- Ca3Sc2S5 (C2/m, #12): r2SCAN+rVV10 ρ 3.04 g/cm³, E_compound − E_competing phases 50 meV/atom, E_coh 5.35 eV per atom, Fermi-level density of states 0.37 per eV per atom
- Zr2RuRh5B (I4mm, #107): r²SCAN ρ 10.44 g/cm³, E_compound − E_competing phases 5 meV/atom, E_coh 6.48 eV per atom, Fermi-level density of states 0.53 per eV per atom
- AlSnF5 (P21/c): r²SCAN ρ 4.25 g/cm³, E_compound − E_competing phases 20 meV/atom, E_coh 4.83 eV per atom
- distorted rutile MoO2: r²SCAN ρ 6.47 g/cm³, E_compound − E_competing phases -56 meV/atom, E_coh 5.88 eV per atom, Fermi-level density of states 0.16 per eV per atom; vs experimental value: density 6.534 g/cm³, cohesive energy 6.03 eV per atom (heats of formation)
- Li2Si2O5 (Aem2, #39): r²SCAN ρ 2.40 g/cm³, E_compound − E_competing phases -2 meV/atom, E_coh 5.80 eV per atom; vs experimental value: Li2Si2O5 (amorphous): density 2.347 g/cm³
- K22CaCu8O16 (C2, #5): r2SCAN+U ρ 2.91 g/cm³, E_compound − E_competing phases 37 meV/atom
- ThOs2P2 (Pnma, #62): r²SCAN ρ 13.50 g/cm³, E_compound − E_competing phases 14 meV/atom, E_coh 6.69 eV per atom
- AgGaTe2 (I-42d, #122): r²SCAN ρ 5.85 g/cm³, E_compound − E_competing phases -40 meV/atom, E_coh 2.90 eV per atom; vs experimental value: density 6.08 g/cm³ (chalcopyrite, 298 K), cohesive energy 2.81 eV per atom (mass spectrometry)
- Cd4SbPI2 (Pc, #7): r2SCAN+rVV10 ρ 5.19 g/cm³, E_compound − E_competing phases 32 meV/atom, E_coh 2.13 eV per atom
- Li2HgSiSe4 (I-42m, #121): r2SCAN+rVV10 ρ 4.92 g/cm³, E_compound − E_competing phases -10 meV/atom, E_coh 3.28 eV per atom
- BaAc2ZnTe5 (I4/mcm, #140): r²SCAN ρ 6.72 g/cm³, E_compound − E_competing phases 40 meV/atom, E_coh 4.06 eV per atom
- ScHfN2 (P-3m1, #164), no spin: r²SCAN ρ 9.09 g/cm³, E_coh 7.06 eV per atom, Fermi-level density of states 0.218 per eV per atom
- Ta2Nb2C3S2 (P-3m1, #164): r2SCAN+D4 ρ 8.73 g/cm³, E_compound − E_competing phases 21 meV/atom, Fermi-level density of states 0.14 per eV per atom
- VFe2Co (F-43m): r²SCAN ρ 7.81 g/cm³, E_compound − E_competing phases 70 meV/atom, E_coh 4.78 eV per atom, Fermi-level density of states 0.55 per eV per atom
- Sb2Se3 (C2/m, #12): r2SCAN+rVV10 ρ 5.75 g/cm³, E_compound − E_competing phases 16 meV/atom, E_coh 3.01 eV per atom; vs experimental value: Sb2Se3 (Pnma): density 5.81 g/cm³ (300 K), cohesive energy 2.82 eV per atom (heats of formation)
- Zr6PtPb (Pm-3, #200): r²SCAN ρ 9.21 g/cm³, E_compound − E_competing phases 25 meV/atom, E_coh 5.75 eV per atom, Fermi-level density of states 1.04 per eV per atom
- SrSeO3 (P21/m, #11): r2SCAN+rVV10 ρ 4.76 g/cm³, E_compound − E_competing phases -134 meV/atom, E_coh 4.75 eV per atom
- rock-salt LuBi (Fm-3m, #225): r2SCAN+rVV10 ρ 10.87 g/cm³, E_compound − E_competing phases -300 meV/atom, E_coh 4.50 eV per atom, Fermi-level density of states 0.11 per eV per atom
- NbMoSi2N5 (P3m1, #156): r²SCAN ρ 5.46 g/cm³, E_compound − E_competing phases 174 meV/atom, E_coh 6.02 eV per atom, Fermi-level density of states 0.15 per eV per atom
- RhTe2 (Pnma, #62): GGA-PBEsol ρ 8.50 g/cm³, E_compound − E_competing phases 27 meV/atom, Fermi-level density of states 0.41 per eV per atom; vs experimental value: RhTe2 (pyrite, Pa-3): density 8.84 g/cm³ (polycrystal)
- Zn2CoMn9N12 (P-3m1): r²SCAN ρ 6.51 g/cm³, E_compound − E_competing phases 56 meV/atom, E_coh 4.32 eV per atom, Fermi-level density of states 0.20 per eV per atom
- Sr2Pb (P63/mmc, #194): HSE ρ 5.65 g/cm³, E_compound − E_competing phases 40 meV/atom
- MgAl2HfN4 (Pc, #7): r²SCAN ρ 5.42 g/cm³, E_compound − E_competing phases 105 meV/atom, E_coh 5.85 eV per atom
- ZrNb2C3 (Immm, #71): r²SCAN ρ 7.35 g/cm³, E_compound − E_competing phases 16 meV/atom, E_coh 7.67 eV per atom, Fermi-level density of states 0.31 per eV per atom
- Ca12N (P-3m1, #164): GGA-PBEsol ρ 1.77 g/cm³, Fermi-level density of states 1.13 per eV per atom
- Hf3CN (R3m): GGA-PBEsol ρ 13.23 g/cm³, E_compound − E_competing phases 25 meV/atom, Fermi-level density of states 0.78 per eV per atom
- Cu3Pt6SiB3S14 (P2221, #17): GGA-PBEsol ρ 6.97 g/cm³, E_compound − E_competing phases 25 meV/atom
- brownmillerite-type Sr2In2O5: r²SCAN ρ 5.73 g/cm³, E_compound − E_competing phases 46 meV/atom, E_coh 4.87 eV per atom
- DyMgSn (I4/mmm, #139): r²SCAN ρ 6.67 g/cm³, E_compound − E_competing phases -65 meV/atom, Fermi-level density of states 0.33 per eV per atom
- Li6Cd5SnSb4 (I-4, #82): r2SCAN+rVV10 ρ 5.39 g/cm³, E_compound − E_competing phases 65 meV/atom, E_coh 2.31 eV per atom, Fermi-level density of states 0.15 per eV per atom
- AgGaTeS (I212121): r²SCAN ρ 5.45 g/cm³, E_compound − E_competing phases 36 meV/atom, E_coh 3.18 eV per atom
- ScTaN2 (P63/mmc, #194): r²SCAN ρ 9.84 g/cm³, E_compound − E_competing phases -77 meV/atom, E_coh 7.23 eV per atom, Fermi-level density of states 0.01 per eV per atom